| Compound | Space group | Case | Theory | Remark | Result |
|---|---|---|---|---|---|
| ordered Ba$_{1.5}$Sr$_{0.5}$ZrO$_4$ | Amm2 | +3% uniaxial strain along [001], other dimensions held | r2SCAN | - | strain energy 8.053 meV/atom; axial stress under uniaxial loading (tensile positive) 5.208 GPa |
| Nd2Hf2O7 | Fd-3m | - | B3LYP+D3(BJ)-ATM | - | magnetic moment per atom 0.5 μ_B/atom |
| ordered MgS$_{0.5}$Te$_{0.5}$ | P3m1 | - | HSE06@PBE | - | calculated smallest direct gap 2.315 eV |
| Sc7InN8 | C2/m | - | PET-OMAD-S (machine-learned potential) | without LO-TO splitting | highest Γ-point phonon frequency 624 cm^-1 |